freestanding (010)-oriented HfO2 thin film 6 cation layers thick, cut from the ferroelectric orthorhombic Pca2_1 phase, c-axis polarization, 2 H2O added to each side of the slab, in-plane cell area 26 Å² by r²SCAN+rVV10 (remark: not checked against measurements) → surface stress along the 5.04 Å cell edge (tensile positive) -1.36 N/m, tension-positive surface stress at right angles to the cell's 5.04 Å side -1.70 N/m, abs. shear surface stress (along the 5.04 Å cell axis) 0.00 N/m
freestanding (100)-oriented Hf0.5Zr0.5O2 thin film 2 cation layers thick, cut from the ferroelectric orthorhombic Pca2_1 phase, polarization along c, alternating Hf and Zr planes, 2 O per 26 Å² cell on each surface replaced by 2 F each by r²SCAN+rVV10 (remark: not checked against measurements) → surface stress along the 5.04 Å cell edge (tensile positive) 0.43 N/m, tension-positive surface stress at right angles to the cell's 5.04 Å side -0.42 N/m, abs. shear surface stress (along the 5.04 Å cell axis) 0.61 N/m